{"formula": "Ti3PtS8", "sg": "R-3m, #166", "xc": "r2SCAN+D3(BJ)", "hole effective mass m_h* harmonically averaged over directions [m₀]": 0.237}
{"formula": "YInPb2O7", "sg": "Imma", "xc": "r²SCAN", "hole effective mass m_h* harmonically averaged over directions [m₀]": 0.972}
{"formula": "PbSrPBr", "sg": "R3m, #160", "case": "+1% uniaxial strain along [1-100]", "xc": "vdW-DF-cx", "hole effective mass m_h* harmonically averaged over directions [m₀]": 0.724}
{"formula": "Hf3Si2O10", "sg": "R-3m, #166", "xc": "r²SCAN", "hole effective mass m_h* harmonically averaged over directions [m₀]": 1.272}
{"formula": "In3Ga4PAs6", "sg": "R3m, #160", "xc": "r²SCAN", "remark": "doubtful: the gap is so narrow that the bands may be inverted", "hole effective mass m_h* harmonically averaged over directions [m₀]": 0.065}
{"formula": "CsNa2SbSe4", "sg": "I-42m, #121", "case": "+1.6% uniaxial strain along [100], other dimensions held", "xc": "mBEEF", "hole effective mass m_h* harmonically averaged over directions [m₀]": 3.299, "energy relative to the unstrained structure [meV per atom]": 0.972, "stress along the uniaxial loading direction (positive for tension) [GPa]": 0.604}
{"formula": "ScBiO4", "sg": "Cmmm, #65", "case": "at 4 GPa", "xc": "LMBJ", "hole effective mass m_h* harmonically averaged over directions [m₀]": 2.043}
{"formula": "C26H10F2N4S2", "sg": "P-1", "case": "at 2 GPa", "xc": "LDA", "remark": "doubtful", "hole effective mass m_h* harmonically averaged over directions [m₀]": 1.748}